PBEsol predicts that Ge₆Ti₂W [No. 21] has a D(E) averaged from about 0.2 eV below to about 0.2 eV above EF of 0.310 states/eV per atom, a G_VRH of 116.0 GPa and an E_VRH of 277.0 GPa.
PBE0@PBE predicts that Al₂InSb₃ [No. 156] has a calculated Eg of 1.7 eV.
r2SCAN gives NbAsO5 [P4/nmm] (remark: doubtful: it includes the strain energy of another functional's geometry) a formation energy of -2.0 eV atom⁻¹.
PET-MAD-S 1.6+D3(BJ) (machine-learned potential) gives Al₃Ga₃InP₇ [No. 8] a formation energy of -0.6 eV atom⁻¹.
PBE predicts that a gallium atom occupying a silicon lattice site in C₂NbSi [No. 186] (25% Ga) has a cell parameter a of 3.279 Å.
PBEsol predicts that CoPd [P-6m2] has a formation energy of 0.1 eV atom⁻¹.
PET-OMat-S (machine-learned potential) predicts that In₃S₄Tl [No. 121] has a volume of 27 Å3/atom.
PBE gives the Pb₅S₂Se₂Te(112̄0) surface [No. 166] (6.5 Å film) an E_vac − EF of 4.2 eV.
r2SCAN gives the rocksalt cerium monosulfide(110) surface (4.0 Å film) a surface energy σ of 1.3 J/m2.
PBEsol gives β-AlGaO3 [C2/m] (remark: doubtful: it includes the strain energy of another functional's geometry) a formation energy of -2.4 eV atom⁻¹.
PBEsol gives a (110)-oriented surface of BaZnF₄ (barium zinc fluoride) [No. 36] (4.0 Å film) an ionization energy of 6.9 eV.
r2SCAN predicts that a gallium atom occupying an aluminum lattice site in Al₂CaSi₂ [No. 164] (25% Ga) has a D(E) averaged from about 0.4 eV below to about 0.4 eV above EF of 0.112 states/eV per atom.
PBEsol gives a neutral selenium monovacancy (7-fold site) in K₆MnSe₄ [No. 186] (44-atom cell) a displacement d_max of the most displaced host atom of 0.128 Å.
PBE predicts that CGeSi₆ [No. 8] has a minimum interatomic distance of 1.917 Å.
PBEsol gives a neutral Cu vacancy (16-fold site) in ZrCu5 [F-43m] (24-atom cell, Zr-rich) an energy of formation of 1.8 eV.
PBEsol gives the TiP-type hafnium phosphide(112̄0) surface (5.4 Å film) a D(E) averaged from about 0.2 eV below to about 0.2 eV above EF of 0.433 states/eV per atom.